barium copper oxide (BaCu3O4) in No. 65 / DFT-r2SCAN / highest mode slope 4.5 cm-1/GPa / highest mode Gruneisen parameter 0.49 / least Gruneisen parameter of modes from 50 cm-1 -0.3 / bulk modulus 64 GPa